Calculated properties

Ba-alloyed RP Sr4Ti3O10 (2 Sr → Ba per 2 f.u.), lowest arrangement found, stress-free, space group Cm, the ideal Ruddlesden-Popper cell's axes a ≤ b | PBEsol on r2SCAN+rVV10 geometries (remark: not checked against measurements) | average Born effective charge of Sr along the a axis: 2.43 e | average Born dynamical charge of Sr along b: 2.43 e | mean Born effective charge Z*_cc of Sr: 2.83 e | average Born effective charge of Ba along the a axis: 2.82 e | average Born dynamical charge of Ba along b: 2.82 e | mean Born effective charge Z*_cc of Ba: 2.38 e
8-formula-unit SrZrO3 perovskite supercell with 1 Sc substituted for Zr and 1 F for O, stress-free P1 cell, most stable ordering found, pseudocubic frame with a ≤ b ≤ c | PBEsol on r2SCAN+rVV10 geometries (remark: not checked against measurements) | average Born effective charge of Sr along the a axis: 2.49 e | average Born dynamical charge of Sr along b: 2.50 e | mean Born effective charge Z*_cc of Sr: 2.48 e | average Born effective charge of Zr along the a axis: 5.87 e | average Born dynamical charge of Zr along b: 5.85 e | mean Born effective charge Z*_cc of Zr: 5.73 e
(001) superlattice composed of the perovskites SrTiO3 and SrHfO3, period of 2 and 2 cation planes, no applied stress, Pmc21, pseudocubic lattice vectors with a ≤ b | PBEsol on r2SCAN+rVV10 geometries (remark: not checked against measurements) | average Born effective charge of Sr along the a axis: 2.54 e | average Born dynamical charge of Sr along b: 2.54 e | mean Born effective charge Z*_cc of Sr: 2.54 e | average Born effective charge of Ti along the a axis: 5.87 e | average Born dynamical charge of Ti along b: 5.87 e | mean Born effective charge Z*_cc of Ti: 5.91 e
8-formula-unit SrTiO3 perovskite supercell with 1 Ba substituted for Sr and 1 Hf for Ti, one quasi-random cell, stress-free, space group R3, pseudocubic axes a ≤ b ≤ c | PBEsol on r2SCAN+rVV10 geometries (remark: not checked against measurements) | average Born effective charge of Sr along the a axis: 2.56 e | average Born dynamical charge of Sr along b: 2.56 e | mean Born effective charge Z*_cc of Sr: 2.56 e | average Born effective charge of Ba along the a axis: 2.72 e | average Born dynamical charge of Ba along b: 2.72 e | mean Born effective charge Z*_cc of Ba: 2.72 e